crystal & method & remark & minimum adatom–Co distance at the TS of the lowest-barrier hop [Å] & adatom z coordinate at the saddle point of the easiest hop, with the clean surface's topmost atom at z = 0 [Å] & Bader charge at the saddle point for the most favorable hop [e] & unsigned Hirshfeld spin moment of the adatom in the transition state for the easiest hop [μ_B] \\
\hline
single Cu adatom on the Co_0.75Zn_0.25 top layer of Co(0001) & RPBE & the added element's arrangement is assumed & 2.30 & 1.67 & 0.01 & 0.02 \\